{"compound": "InGaZnO₄ (amorphous, low density, 4.75 g/cm³)", "system": "In atom (with a share of the trapped electrons; neighbours O at 2.08, 2.19 and 2.24 Å; nearest metal Zn at 2.59 Å; 1.79 Å from the defect) at an O vacancy (charge 0; the missing O was bonded to 2 In and 1 Zn; nearest metals In at 1.8 Å, Zn at 2.2 Å, In at 2.5 Å, Ga at 3.3 Å and In at 3.6 Å)", "method": "LAK ΔSCF on r2SCAN geometries", "remark": "not checked against measurements; a learned potential made the glass; includes a lasting rearrangement of the glass", "core-level In 3d binding-energy shift (relative to its element's mean in the defect-free film) [eV]": -0.10}